Simulation summary

Within r2SCAN meta-GGA, NbRuB (space group P-62m) is found to have a reflectance (450 nm) of 56 %, a reflectance (550 nm) of 56 %, a reflectance (633 nm) of 57 % and a reflectance (650 nm) of 57 %.